We ran DFT-r2SCAN on V_{Ca} (q = 0) in CaPdO3 (Cmcm, No. 63) (30-atom supercell, referenced to the pure elements) and found that its formation enthalpy is 8.7 eV.
When a neutral Au vacancy in SrAuBi (F-43m) (24-atom cell, from the pure elements) is calculated with DFT-HSE06 (remark: doubtful: it includes the strain energy of another functional's geometry), the formation enthalpy is 0.3 eV.
We ran DFT-PBEsol on V_{Zr} (q = 0) (3-fold site) in Zr3C2S (P63/mmc, No. 194) (48-atom supercell, referenced to the pure elements) and found that its formation enthalpy is 5.4 eV.
We ran DFT-PBEsol on Mg_{Sn} (q = 0) in MgLa9Sn2 (P4/mmm, No. 123) (24-atom supercell, referenced to the pure elements) and found that its formation enthalpy is 2.0 eV.
When V_{W} (q = 0) (site 2 of 3) in Ta2NbW5 (Pmm2, No. 25) (32-atom supercell, referenced to the pure elements) is calculated with r2SCAN+SOC (remark: doubtful: it includes the strain energy of another functional's geometry), the formation enthalpy is 4.0 eV.
When a neutral P-on-As antisite in Cs2Sr2PAs (P4mm) (24-atom cell, from the pure elements) is calculated with DFT-r2SCAN, the formation enthalpy is 0.3 eV.
We ran DFT-PBEsol on V_{Se} (q = 0) in Cd2Zn2S3Se (P2, No. 3) (32-atom supercell, referenced to the pure elements) and found that its formation enthalpy is 2.7 eV.
We ran DFT-HSE06 on Al_{Mo} (q = 0) in Ti3Mo2Al (P4/mmm, No. 123) (24-atom supercell, referenced to the pure elements) (remark: doubtful: it includes the strain energy of another functional's geometry) and found that its formation enthalpy is -1.4 eV.
When V_{Zr} (q = 0) in Zr3N (R-3c, No. 167) (supercell of 32 atoms, under nitrogen-rich conditions) is calculated with DFT-r2SCAN, the formation enthalpy is 2.3 eV.
When a neutral Nb vacancy (site 2 of 2) in ZrNb4CrC6 (P2/m) (24-atom cell, from the pure elements) is calculated with DFT-PBEsol (remark: not the ground state), the formation enthalpy is 5.9 eV.
We ran DFT-HSE06 on Cu_{Zn} (q = 0) in Cu2ZnI4 (P-42m, No. 111) (28-atom supercell, referenced to the pure elements) (remark: doubtful: it includes the strain energy of another functional's geometry) and found that its formation enthalpy is 1.7 eV.
When a neutral H interstitial in Sr2GeO4 (I4/mmm) (35-atom cell, from the pure elements) is calculated with rev-vdW-DF2 (remark: doubtful: it includes the strain energy of another functional's geometry), the formation enthalpy is 2.1 eV.
When V_{Si} (q = 0) (site 2 of 3) in Ge2Si3 (I-4m2, No. 119) (supercell of 30 atoms, under germanium-rich conditions) is calculated with PET-MAD-S 1.6 (machine-learned potential), the formation enthalpy is 3.8 eV.
We ran DFT-r2SCAN on V_{Cd} (q = 0) in CdIn2GeO6 (R3, No. 146) (40-atom supercell, referenced to the pure elements) and found that its formation enthalpy is 5.4 eV.
When V_{Pb} (q = 0) (site 2 of 2) in Pb4Cd2Se5Te (P-3m1, No. 164) (36-atom supercell, referenced to the pure elements) is calculated with PET-OMat-S (machine-learned potential), the formation enthalpy is 1.5 eV.
We ran DFT-r2SCAN on V_{Y} (q = 0) (next to 4 Se and 2 Te) in YAgSeTe (Cmm2, No. 35) (32-atom supercell, referenced to the pure elements) and found that its formation enthalpy is 6.9 eV.
We ran DFT-r2SCAN on N_{i} (q = 0) in NiSbAs (Pmn21, No. 31) (24-atom supercell, referenced to the pure elements) and found that its formation enthalpy is 2.5 eV.
We ran SCAN on V_{Be} (q = 0) (4-fold site) in NaBe4As3 (R-3m, No. 166) (32-atom supercell, referenced to the pure elements) (remark: doubtful) and found that its formation enthalpy is 0.4 eV.
When Ag_{Sc} (q = 0) in Sc2FeAg (P4/mmm, No. 123) (32-atom supercell, referenced to the pure elements) is calculated with DFT-r2SCAN, the formation enthalpy is 1.4 eV.
When Pt_{Zr} (q = 0) (4-fold site) in Zr6PtGe2 (P31m, No. 157) (27-atom supercell, referenced to the pure elements) is calculated with DFT-PBEsol, the formation enthalpy is -0.4 eV.
We ran DFT-PBEsol on a neutral Zr vacancy (16-fold site) in YZr2Co9 (R3m) (36-atom cell, from the pure elements) and found that its formation enthalpy is 2.9 eV.
We ran DFT-r2SCAN on V_{P} (q = 0) in Al2PAs (Pca21, No. 29) (32-atom supercell, referenced to the pure elements) and found that its formation enthalpy is 3.3 eV.
When V_{Pt} (q = 0) (12-fold site) in CaPt5Sb (P-1, No. 2) (42-atom supercell, referenced to the pure elements) is calculated with MACE-MPA-0 (machine-learned potential), the formation enthalpy is 0.6 eV.
We ran DFT-PBEsol on a neutral Rh vacancy (site 3 of 3) in Sr2Rh5Ge4 (Fmmm) (33-atom cell, from the pure elements) and found that its formation enthalpy is 1.6 eV.
We ran WC on a neutral F vacancy (site 3 of 3) in CsSc2F7 (Cmmm) (30-atom cell, from the pure elements) (remark: doubtful: it includes the strain energy of another functional's geometry) and found that its formation enthalpy is 6.0 eV.
We ran DFT-HSE06 on Al_{P} (q = 0) (next to 4 In) in In4AlP3As2 (Imm2, No. 44) (30-atom supercell, referenced to the pure elements) (remark: doubtful: it includes the strain energy of another functional's geometry) and found that its formation enthalpy is 3.3 eV.
When a neutral Pd vacancy (next to 11 Au and 1 Pd) in Pd3Au13 (Amm2) (32-atom cell, Pd-rich) is calculated with DFT-r2SCAN, the formation enthalpy is 0.9 eV.
When V_{Cl} (q = 0) in Ba3InSe4Cl (I4/mcm, No. 140) (36-atom supercell, referenced to the pure elements) is calculated with DFT-r2SCAN, the formation enthalpy is 4.6 eV.
We ran DFT-HSE06 on V_{N} (q = 0) (site 1 of 2) in Al4N3P (Cmc21, No. 36) (48-atom supercell, referenced to the pure elements) and found that its formation enthalpy is 4.1 eV.
When V_{Ga} (q = 0) (site 1 of 3) in La2Rh3AuGa4 (P-4m2, No. 115) (30-atom supercell, referenced to the pure elements) is calculated with r2SCAN+SOC (remark: doubtful: it includes the strain energy of another functional's geometry), the formation enthalpy is 1.6 eV.
When V_{Ti} (q = 0) in TiTaRuCo5 (Pmm2, No. 25) (32-atom supercell, referenced to the pure elements) is calculated with DFT-PBEsol (remark: doubtful: the cells may be in different spin or electronic states, so their differences needn't come from the stated change), the formation enthalpy is 4.5 eV.
We ran WC on a neutral Br vacancy in Li2ClBr (P-4m2) (32-atom cell, from the pure elements) (remark: doubtful: it includes the strain energy of another functional's geometry) and found that its formation enthalpy is 4.2 eV.